Relaxed structures from a DFT study of Si on P's site at the P core of the 30° Shockley partial in GaP (F-43m)

They can include metastable forms and reference structures, such as a clean host or a free molecule. Learned potentials proposed many of the starting structures, and made any amorphous part.

The defect in the dipole's cell (Ga288P287Si, charge -2, net moment 1 μB), relaxed in r2SCAN:
576
Lattice="20.6184 -18.908 0.9328 19.5518 18.908 -0.8187 0 0 15.4207" pbc="T T T"
P 12.014 9.045 -0.347
Ga 27.624 9.835 -0.272
P 16.533 5.895 -0.178
Ga 25.441 6.675 -0.195
P 18.74 9.034 -0.156
P 25.413 9.029 -0.198
Ga 14.258 9.822 -0.225
P 14.284 12.19 -0.198
Ga 16.589 3.534 -0.115
Ga 23.285 3.531 -0.092
P 23.223 5.888 -0.144
Ga 18.762 6.674 -0.144
Ga 20.968 9.818 -0.149
P 20.972 12.177 -0.114
Ga 16.527 12.969 -0.125
Ga 23.196 12.966 -0.141
P 23.222 15.324 -0.069
Ga 21.185 0.384 0.042
P 16.588 15.33 -0.041
Ga 18.83 16.132 -0.014
P 12.467 -0.437 0.1
Ga 14.616 0.382 0.052
Ga 25.825 -2.746 0.229
Ga 12.476 -2.798 0.268
P 28.167 -6.667 0.387
P 10.34 -3.757 0.447
P 30.425 -3.448 0.388
Ga 10.326 -6.055 0.458
Ga 30.407 -5.835 0.479
P 8.074 -6.739 0.574
Ga 5.885 -2.777 0.685
Ga 32.694 -2.701 0.826
P 5.901 -0.403 0.852
Ga 3.76 0.415 0.948
P 39.62 -0.407 1.069
Ga 37.426 0.396 1.123
P 32.866 -0.356 1.229
P 4.056 2.772 1.163
Ga 6.332 3.544 1.232
P 6.382 5.911 1.328
Ga 33.165 3.601 1.444
P 33.203 5.948 1.48
Ga 8.64 6.661 1.492
P 10.98 2.687 1.607
P 30.952 2.886 1.61
Ga 28.76 6.731 1.612
P 28.746 9.072 1.634
Ga 10.893 9.86 1.555
P 9.207 -0.605 1.654
Ga 13.203 3.518 1.72
P 13.16 5.888 1.652
P 26.56 5.901 1.725
Ga 15.396 6.673 1.734
P 15.385 9.038 1.715
Ga 24.304 9.818 1.738
P 17.727 2.747 1.835
P 24.405 2.747 1.839
Ga 19.946 3.531 1.847
Ga 26.614 3.541 1.777
P 19.886 5.89 1.791
Ga 22.109 6.674 1.783
P 22.082 9.032 1.774
Ga 17.621 9.82 1.769
P 17.637 12.182 1.804
P 24.301 12.172 1.768
Ga 19.869 12.97 1.823
P 28.886 -0.391 1.883
Ga 24.534 0.389 1.937
P 19.918 15.33 1.904
Ga 22.148 16.132 1.885
P 15.679 -0.402 2.019
P 22.324 -0.403 1.974
Ga 11.301 0.349 1.969
Ga 17.874 0.39 1.984
P 18.006 -16.142 2.123
Ga 20.231 -15.345 2.093
P 20.233 -3.544 2.107
Ga 15.776 -2.761 2.127
Ga 22.455 -2.76 2.109
P 20.295 -12.982 2.167
Ga 15.865 -12.182 2.223
Ga 22.529 -12.197 2.179
P 15.869 -9.827 2.246
P 22.549 -9.833 2.204
Ga 24.786 -9.051 2.249
Ga 18.089 -9.044 2.204
P 18.067 -6.686 2.187
P 24.777 -6.687 2.221
Ga 20.289 -5.902 2.172
P 13.577 -3.567 2.205
P 26.972 -3.535 2.198
Ga 29.204 -2.709 2.239
Ga 30.939 0.628 2.242
Ga 13.615 -5.921 2.257
Ga 27.014 -5.897 2.288
Ga 9.209 -2.877 2.309
P 29.278 -9.861 2.388
Ga 11.427 -9.088 2.37
P 11.418 -6.751 2.394
P 31.532 -6.665 2.441
Ga 6.967 -5.947 2.515
P 6.983 -3.602 2.567
Ga 33.785 -5.911 2.652
P 33.837 -3.549 2.736
Ga 7.238 0.364 2.666
Ga 36.103 -2.778 2.829
P 2.704 -0.407 2.868
Ga 0.519 0.402 2.923
P 36.331 -0.419 3.034
Ga 34.141 0.36 3.129
P 7.499 2.705 3.145
P 34.247 2.75 3.328
P 9.773 5.838 3.448
Ga 32.099 6.721 3.429
Ga 9.782 3.442 3.464
Ga 29.886 3.698 3.549
P 29.859 6.019 3.542
P 12.015 9.044 3.508
Ga 12.011 6.661 3.554
Ga 14.257 9.827 3.631
Ga 27.635 9.842 3.58
P 14.356 2.741 3.692
P 27.727 2.758 3.698
Ga 16.584 3.528 3.742
P 16.53 5.891 3.678
P 23.23 5.892 3.709
Ga 18.76 6.673 3.711
Ga 25.447 6.686 3.658
P 18.742 9.034 3.698
P 25.419 9.042 3.656
Ga 20.972 9.822 3.706
P 14.278 12.196 3.659
P 20.983 12.182 3.739
Ga 16.522 12.971 3.735
Ga 23.211 12.975 3.713
Ga 27.8 0.375 3.826
P 21.074 2.745 3.785
Ga 23.287 3.533 3.761
P 16.576 15.332 3.825
P 23.259 15.336 3.781
Ga 18.819 16.13 3.846
P 19.005 -0.4 3.913
P 25.605 -0.404 3.904
Ga 14.507 0.385 3.911
Ga 21.208 0.388 3.893
P 21.328 -16.137 4.014
Ga 23.574 -15.344 4.027
Ga 19.109 -2.758 4.025
P 12.3 -0.422 3.976
Ga 16.903 -15.349 4.068
P 16.962 -12.984 4.135
P 23.641 -12.979 4.109
Ga 19.185 -12.196 4.103
P 19.2 -9.833 4.129
Ga 21.428 -9.049 4.128
P 21.411 -6.688 4.109
Ga 16.951 -5.904 4.116
Ga 23.642 -5.907 4.133
P 16.899 -3.548 4.056
P 23.587 -3.548 4.06
Ga 12.445 -2.777 4.121
Ga 25.815 -2.754 4.092
Ga 25.887 -12.2 4.177
P 25.915 -9.83 4.191
Ga 14.759 -9.047 4.185
P 14.738 -6.695 4.175
P 28.171 -6.666 4.242
P 30.439 -3.444 4.238
P 12.549 -9.848 4.274
Ga 28.161 -9.047 4.291
Ga 10.281 -5.919 4.305
Ga 30.412 -5.834 4.332
P 10.243 -3.557 4.302
P 8.069 -6.718 4.429
Ga 5.941 -2.778 4.541
P 6.142 -0.411 4.646
Ga 32.729 -2.734 4.669
Ga 31.005 0.625 4.723
Ga 3.922 0.393 4.751
P 39.573 -0.408 4.943
Ga 37.377 0.397 5.008
P 4.087 2.759 5.005
P 33.053 -0.414 5.076
Ga 6.358 3.517 5.071
P 6.395 5.893 5.168
Ga 33.185 3.606 5.278
P 33.211 5.951 5.334
Ga 8.647 6.654 5.345
P 30.987 2.869 5.427
Ga 10.893 9.859 5.41
P 10.956 2.688 5.475
P 13.154 5.88 5.511
Ga 28.755 6.743 5.493
P 28.743 9.084 5.499
Ga 13.192 3.507 5.586
Ga 26.606 3.547 5.613
P 19.886 5.889 5.645
P 26.556 5.908 5.58
Ga 15.392 6.669 5.59
Ga 22.109 6.673 5.636
P 15.385 9.035 5.568
P 22.081 9.031 5.629
Ga 17.622 9.818 5.623
Ga 24.303 9.817 5.595
P 24.297 12.17 5.629
P 29.062 -0.341 5.728
P 17.726 2.747 5.689
P 24.399 2.749 5.695
Ga 19.946 3.53 5.701
P 17.642 12.179 5.656
Ga 19.875 12.971 5.675
Ga 22.164 16.137 5.729
P 15.668 -0.402 5.837
P 22.303 -0.405 5.844
Ga 17.867 0.389 5.816
Ga 24.503 0.389 5.817
P 19.931 15.332 5.75
Ga 11.153 0.351 5.896
P 17.996 -16.142 5.983
Ga 20.225 -15.345 5.952
P 20.293 -12.982 6.024
Ga 22.526 -12.193 6.036
P 18.066 -6.685 6.047
Ga 20.287 -5.902 6.03
P 13.568 -3.56 6.045
P 20.229 -3.545 5.968
Ga 15.769 -2.76 5.971
Ga 22.45 -2.761 5.968
Ga 15.87 -12.178 6.077
P 15.871 -9.824 6.105
P 22.551 -9.829 6.06
Ga 18.089 -9.042 6.062
Ga 24.789 -9.046 6.106
P 24.784 -6.68 6.076
Ga 13.612 -5.914 6.102
Ga 27.024 -5.885 6.142
P 26.994 -3.518 6.05
Ga 29.232 -2.677 6.087
P 29.28 -9.867 6.242
Ga 11.421 -9.07 6.201
P 11.407 -6.727 6.201
P 31.529 -6.666 6.298
Ga 9.178 -2.853 6.314
Ga 6.962 -5.95 6.383
Ga 33.78 -5.91 6.516
P 6.966 -3.61 6.456
P 33.825 -3.546 6.614
Ga 36.087 -2.768 6.695
P 2.766 -0.4 6.663
Ga 0.567 0.4 6.735
Ga 7.137 0.38 6.674
P 9.219 -0.584 6.776
P 36.26 -0.404 6.928
Ga 34.054 0.419 7.049
P 7.469 2.725 7.021
P 34.235 2.783 7.194
Ga 9.765 3.439 7.337
P 9.768 5.837 7.309
Ga 32.092 6.724 7.278
Ga 29.892 3.594 7.383
P 29.874 5.95 7.386
Ga 12.007 6.66 7.411
P 12.015 9.044 7.363
Ga 27.625 9.845 7.439
P 14.364 2.736 7.549
P 27.708 2.774 7.543
P 16.531 5.894 7.533
Ga 25.441 6.679 7.515
P 25.414 9.034 7.513
Ga 14.259 9.822 7.485
P 14.286 12.189 7.511
Ga 27.877 0.421 7.62
P 21.07 2.743 7.642
Ga 16.585 3.532 7.596
Ga 23.285 3.532 7.618
P 23.224 5.89 7.566
Ga 18.761 6.674 7.566
P 18.741 9.034 7.554
Ga 20.97 9.82 7.561
P 20.976 12.18 7.596
Ga 16.529 12.969 7.585
Ga 23.201 12.972 7.571
P 23.234 15.33 7.642
P 25.665 -0.392 7.73
P 16.592 15.33 7.669
Ga 18.836 16.132 7.694
P 12.401 -0.421 7.809
P 18.97 -0.4 7.771
Ga 14.571 0.378 7.763
Ga 21.179 0.385 7.754
P 21.342 -16.14 7.86
Ga 23.588 -15.35 7.873
Ga 16.902 -15.345 7.929
P 16.882 -3.542 7.912
P 23.596 -3.542 7.912
Ga 19.096 -2.757 7.881
Ga 25.826 -2.746 7.939
P 16.962 -12.982 7.992
P 23.647 -12.985 7.956
Ga 19.185 -12.194 7.959
Ga 25.895 -12.216 8.023
P 19.203 -9.832 7.984
P 25.917 -9.841 8.042
Ga 14.748 -9.044 8.04
Ga 21.43 -9.047 7.984
P 14.724 -6.689 8.03
P 21.416 -6.686 7.963
Ga 16.939 -5.9 7.972
Ga 23.646 -5.902 7.987
Ga 12.456 -2.781 7.979
P 12.532 -9.833 8.122
Ga 28.16 -9.051 8.144
P 28.168 -6.67 8.096
P 30.425 -3.449 8.098
Ga 10.316 -6.011 8.167
Ga 30.407 -5.836 8.189
P 10.308 -3.701 8.171
P 8.073 -6.726 8.289
Ga 5.899 -2.763 8.413
Ga 32.693 -2.702 8.537
P 5.978 -0.395 8.577
Ga 3.812 0.403 8.641
P 39.63 -0.407 8.77
Ga 37.433 0.395 8.828
P 32.865 -0.357 8.94
P 4.067 2.765 8.871
Ga 6.344 3.524 8.945
P 6.388 5.898 9.033
Ga 33.164 3.602 9.153
P 33.202 5.949 9.188
Ga 8.643 6.657 9.203
P 10.972 2.687 9.332
P 30.952 2.886 9.32
Ga 28.759 6.733 9.321
P 28.745 9.075 9.343
Ga 10.894 9.859 9.265
Ga 13.196 3.516 9.438
P 13.158 5.887 9.365
P 26.56 5.902 9.434
Ga 15.394 6.672 9.446
P 15.385 9.038 9.425
Ga 24.302 9.816 9.45
P 17.722 2.746 9.546
P 24.405 2.748 9.549
Ga 26.614 3.542 9.487
P 19.884 5.888 9.501
Ga 22.107 6.672 9.494
P 22.08 9.03 9.485
Ga 17.621 9.82 9.479
P 17.638 12.182 9.514
P 24.297 12.169 9.482
Ga 19.87 12.971 9.533
P 9.146 -0.596 9.6
P 28.886 -0.391 9.592
Ga 24.533 0.389 9.646
Ga 19.942 3.529 9.557
P 19.921 15.331 9.613
Ga 22.154 16.134 9.596
P 15.647 -0.399 9.731
P 22.324 -0.403 9.682
Ga 11.243 0.345 9.716
Ga 17.851 0.389 9.693
P 18.009 -16.143 9.832
Ga 20.235 -15.346 9.801
P 20.232 -3.544 9.816
Ga 15.762 -2.757 9.838
Ga 22.454 -2.76 9.819
P 20.297 -12.984 9.876
Ga 15.864 -12.181 9.932
Ga 22.531 -12.199 9.887
P 22.551 -9.834 9.913
Ga 18.088 -9.043 9.913
P 18.067 -6.685 9.896
P 24.778 -6.688 9.929
Ga 20.288 -5.902 9.881
P 13.559 -3.553 9.918
P 26.973 -3.535 9.908
Ga 29.204 -2.709 9.949
P 15.869 -9.826 9.955
Ga 24.787 -9.052 9.956
Ga 13.606 -5.909 9.967
Ga 27.014 -5.898 9.998
Ga 30.939 0.628 9.952
P 29.279 -9.864 10.097
Ga 11.422 -9.074 10.075
P 11.408 -6.734 10.098
Ga 9.185 -2.858 10.082
P 31.533 -6.666 10.151
Ga 6.961 -5.949 10.235
P 6.97 -3.609 10.298
Ga 33.786 -5.912 10.361
P 33.838 -3.549 10.445
Ga 36.105 -2.778 10.537
Ga 7.233 0.369 10.503
P 2.722 -0.404 10.561
Ga 0.532 0.4 10.62
P 36.334 -0.419 10.74
Ga 34.143 0.361 10.837
P 7.489 2.721 10.879
P 34.248 2.751 11.037
Ga 32.098 6.722 11.135
Ga 9.778 3.445 11.191
P 9.772 5.842 11.163
P 12.015 9.046 11.219
Ga 29.886 3.698 11.259
P 29.858 6.019 11.25
Ga 12.01 6.663 11.267
Ga 14.257 9.828 11.341
Ga 27.634 9.836 11.291
P 14.352 2.738 11.406
P 27.727 2.758 11.407
P 16.528 5.889 11.389
P 23.228 5.89 11.419
Ga 18.758 6.671 11.421
Ga 25.446 6.683 11.368
P 18.74 9.032 11.408
P 25.417 9.037 11.366
Ga 20.969 9.819 11.416
P 14.279 12.197 11.369
P 20.979 12.18 11.45
Ga 16.522 12.971 11.444
Ga 23.205 12.972 11.426
Ga 27.801 0.375 11.536
P 21.073 2.744 11.494
Ga 16.58 3.526 11.454
Ga 23.286 3.531 11.471
P 16.576 15.333 11.534
P 23.249 15.333 11.498
P 19.001 -0.402 11.615
P 25.606 -0.404 11.613
Ga 14.478 0.38 11.639
Ga 21.205 0.386 11.598
Ga 18.818 16.132 11.554
P 21.331 -16.139 11.722
Ga 23.576 -15.345 11.734
Ga 19.107 -2.759 11.733
P 12.265 -0.409 11.736
Ga 16.904 -15.35 11.776
P 16.963 -12.985 11.843
P 23.642 -12.98 11.816
Ga 19.186 -12.196 11.811
P 19.2 -9.834 11.837
Ga 21.428 -9.05 11.837
P 21.411 -6.689 11.818
Ga 16.949 -5.903 11.824
Ga 23.642 -5.908 11.842
P 16.897 -3.548 11.761
P 23.587 -3.549 11.769
Ga 12.427 -2.765 11.844
Ga 25.816 -2.755 11.802
Ga 25.888 -12.2 11.879
P 25.915 -9.83 11.896
Ga 14.757 -9.046 11.892
P 14.736 -6.694 11.88
P 30.44 -3.444 11.948
P 12.547 -9.847 11.975
Ga 28.161 -9.047 12
P 28.171 -6.666 11.951
Ga 10.279 -5.926 12.027
Ga 30.413 -5.833 12.042
P 10.238 -3.576 12.048
P 8.067 -6.728 12.143
Ga 5.931 -2.782 12.273
Ga 32.73 -2.733 12.379
P 6.077 -0.413 12.41
Ga 31.007 0.625 12.433
Ga 3.883 0.399 12.479
P 39.577 -0.406 12.643
Ga 37.38 0.397 12.713
P 4.076 2.765 12.72
P 33.056 -0.413 12.784
Ga 6.341 3.542 12.787
P 6.388 5.912 12.879
Ga 33.186 3.606 12.987
P 33.21 5.952 13.042
P 30.988 2.869 13.136
Ga 8.644 6.66 13.055
Ga 10.893 9.861 13.121
P 10.962 2.693 13.191
P 13.157 5.887 13.223
Ga 28.755 6.738 13.203
P 28.744 9.077 13.209
Ga 13.189 3.515 13.295
Ga 26.605 3.545 13.323
P 26.555 5.904 13.29
Ga 15.393 6.673 13.301
Ga 22.107 6.668 13.347
P 15.385 9.038 13.279
P 22.076 9.024 13.34
Ga 17.621 9.818 13.333
Ga 24.297 9.806 13.305
P 24.286 12.155 13.34
P 29.063 -0.341 13.438
P 17.728 2.745 13.398
P 24.398 2.747 13.405
Ga 19.946 3.528 13.411
P 19.884 5.887 13.355
P 17.64 12.18 13.366
Ga 19.872 12.97 13.385
Ga 22.151 16.137 13.442
P 15.682 -0.406 13.542
P 22.303 -0.406 13.55
Ga 17.876 0.388 13.522
Ga 24.503 0.388 13.525
P 19.921 15.331 13.462
P 17.996 -16.142 13.691
Ga 20.225 -15.345 13.66
P 20.293 -12.981 13.732
Ga 22.527 -12.193 13.743
Ga 20.287 -5.903 13.739
P 13.575 -3.568 13.749
P 20.23 -3.545 13.675
Ga 15.772 -2.763 13.68
Ga 22.45 -2.762 13.677
Ga 11.116 0.35 13.694
Ga 15.87 -12.179 13.785
P 15.87 -9.825 13.812
P 22.551 -9.829 13.769
Ga 18.09 -9.043 13.77
Ga 24.789 -9.046 13.814
P 18.066 -6.686 13.754
P 24.785 -6.68 13.785
Ga 13.615 -5.921 13.811
P 26.994 -3.517 13.76
Ga 29.233 -2.677 13.797
Ga 11.425 -9.086 13.909
P 11.416 -6.749 13.909
Ga 27.024 -5.885 13.852
P 29.28 -9.862 13.953
P 31.53 -6.664 14.008
Ga 6.949 -5.971 14.093
Ga 9.172 -2.865 14.06
Ga 33.781 -5.909 14.226
P 6.961 -3.642 14.17
P 33.825 -3.545 14.324
Ga 36.088 -2.766 14.404
P 2.733 -0.399 14.386
Ga 7.076 0.404 14.409
Ga 0.544 0.401 14.45
P 36.263 -0.402 14.636
Si 9.153 -0.588 14.72
P 7.437 2.752 14.735
Ga 34.056 0.42 14.758
P 34.235 2.784 14.904
Ga 9.748 3.445 15.033
P 9.764 5.842 15.021
Ga 32.093 6.719 14.99
Ga 29.892 3.592 15.094
P 29.874 5.948 15.097
Ga 12.004 6.662 15.121
Ga 27.877 0.421 15.33
P 14.371 2.737 15.255
P 27.708 2.773 15.253
P 25.664 -0.393 15.44
P 21.071 2.742 15.352
P 18.979 -0.401 15.479
P 21.334 -16.138 15.573
Ga 16.902 -15.345 15.639
Ga 23.579 -15.345 15.584
P 16.889 -3.546 15.62
P 23.595 -3.542 15.622
Ga 19.1 -2.758 15.59
P 16.962 -12.981 15.702
P 23.643 -12.98 15.668
Ga 19.186 -12.194 15.669
Ga 25.89 -12.207 15.735
P 19.203 -9.832 15.694
Ga 14.75 -9.05 15.749
Ga 21.43 -9.047 15.694
P 14.728 -6.695 15.738
P 21.416 -6.686 15.673
Ga 16.943 -5.904 15.681
Ga 23.646 -5.903 15.697
P 12.534 -9.84 15.834
P 25.915 -9.834 15.754
Ga 28.159 -9.048 15.855
